Relaxed structures from a DFT study of Pt on Zr's site in ZrO2 (P21/c)

They can include metastable forms, forms that only their symmetry keeps from distorting, and reference structures, such as a clean host or a free molecule. Many lattices were held, and may come from another functional. Learned potentials proposed many of the starting structures, and made any amorphous part.

A supercell with the defect (96 O, 1 Pt and 47 Zr atoms, charge +2), relaxed in HSE06:
144
Lattice="-4.2917 -10.4497 -5.2508 4.2917 -10.4497 5.2508 -11.1685 5.2249 5.2802" pbc="T T T"
Zr -3.375 -10.205 -3.696
O -4.943 -9.088 -2.748
O -4.471 -11.789 -2.568
O -4.497 -6.548 -2.485
O -2.611 -14.779 -1.838
O -7.758 -9.538 -1.83
O -2.613 -9.535 -1.84
O -2.601 -4.295 -1.846
Zr -6.063 -10.665 -1.524
Zr -6.066 -5.442 -1.502
Zr -3.811 -13.287 -1.106
Zr -8.965 -8.058 -1.084
Zr -3.817 -8.043 -1.083
O -2.118 -17.382 -0.779
O -7.259 -12.151 -0.77
O -2.097 -12.167 -0.795
O -12.418 -6.938 -0.764
O -7.268 -6.92 -0.758
O -2.105 -6.921 -0.773
O -0.273 -19.72 -0.153
O -5.373 -14.414 -0.115
O -0.213 -14.42 -0.126
O -10.535 -9.178 -0.103
O -5.369 -9.177 -0.114
O -0.23 -9.186 -0.114
O -10.545 -3.952 -0.104
O -5.357 -3.946 -0.122
O -0.22 -3.934 -0.13
O -4.912 -11.72 0.106
O -10.085 -6.493 0.147
O -4.931 -6.491 0.147
O -3.044 -13.967 0.783
O -8.196 -8.751 0.797
O -3.026 -8.737 0.796
O -13.4 -3.485 0.819
O -8.19 -3.537 0.788
O -3.031 -3.475 0.764
Zr -1.367 -18.053 1.121
Zr -6.48 -12.835 1.108
Zr -1.352 -12.847 1.102
Zr -11.638 -7.615 1.127
Zr -6.496 -7.615 1.125
Zr -1.334 -7.605 1.108
Zr -11.645 -2.385 1.125
Zr -6.49 -2.401 1.114
Zr -1.364 -2.381 1.098
Zr 0.903 -15.464 1.53
Zr -4.249 -15.448 1.537
Zr 0.88 -10.251 1.518
Zr -9.391 -10.231 1.535
Zr -4.237 -10.225 1.528
Zr -9.396 -5.003 1.547
Zr -4.244 -4.995 1.535
Zr 0.895 -5.001 1.533
Zr -4.25 0.212 1.538
O -2.52 -11.342 1.844
O -2.537 -6.113 1.839
O -2.543 -16.582 1.856
O -7.693 -11.361 1.86
O -7.71 -6.154 1.895
O -12.86 -6.119 1.851
O -7.691 -0.927 1.872
O -2.546 -0.907 1.862
O -5.813 -14.336 2.514
O -0.65 -14.319 2.509
O -10.964 -9.132 2.522
O -5.798 -9.107 2.518
O -0.537 -9.107 2.536
O -10.97 -3.886 2.526
O -5.814 -3.885 2.522
O -0.66 -3.871 2.504
O -5.809 1.332 2.52
O -5.371 -17.017 2.758
O -10.526 -11.863 2.758
O -5.349 -11.792 2.752
O -0.195 -11.783 2.754
O -10.53 -6.58 2.779
O -5.359 -6.557 2.778
O -0.214 -6.559 2.76
O -10.516 -1.348 2.775
O -5.35 -1.346 2.764
O -8.633 -14.759 3.415
O -3.471 -14.762 3.409
O -8.623 -9.537 3.43
O -3.453 -9.531 3.412
O -8.629 -4.31 3.432
O -3.471 -4.306 3.408
O -8.615 0.879 3.438
O 1.82 -9.614 3.47
Zr -6.922 -15.897 3.748
Zr -12.075 -10.68 3.745
Zr -6.922 -10.678 3.733
Zr -1.778 -10.679 3.749
Zr -1.777 -5.438 3.733
Zr -12.081 -5.448 3.752
Zr -6.929 -5.442 3.758
Zr -12.081 -0.22 3.757
Zr -6.904 -0.236 3.753
Zr 0.474 -13.267 4.125
Zr -9.823 -13.293 4.184
Zr -4.68 -13.29 4.161
Zr -9.833 -8.069 4.174
Zr -4.663 -8.058 4.16
Zr 0.474 -8.019 4.198
Zr -9.841 -2.841 4.174
Zr -4.672 -2.829 4.169
Zr -9.79 2.343 4.172
O -8.131 -12.161 4.488
O -2.976 -12.153 4.481
O 2.218 -12.067 4.472
O -2.968 -6.925 4.486
O -8.135 -1.719 4.512
O -8.159 -6.886 4.561
O -6.246 -9.177 5.144
O -1.09 -9.18 5.137
O -6.239 -3.955 5.179
O -10.998 4.047 5.225
O -10.957 -11.756 5.406
O -5.794 -11.722 5.391
O -0.637 -11.723 5.382
O -10.932 -6.493 5.422
O -5.786 -6.513 5.426
O -0.615 -6.519 5.377
O -10.942 -1.267 5.41
O -5.797 -1.273 5.392
O 1.236 -8.736 6.04
O -3.896 -3.52 6.05
O -3.902 -8.758 6.051
O -9.055 -8.74 6.066
O -9.058 -3.569 6.085
O -9.086 1.738 6.066
Zr -7.332 -7.682 6.35
Zr -2.2 -7.633 6.368
Zr -7.388 -2.396 6.365
Zr -5.086 -10.254 6.79
Zr -5.076 -5.001 6.787
O -8.552 -11.345 7.121
O -3.427 -6.155 7.116
O -8.565 -0.906 7.114
O -8.525 -6.175 7.283
O -6.631 -9.099 7.772
O -6.76 -3.994 7.857
O -6.259 -6.522 8.065
Pt -7.755 -5.441 8.946
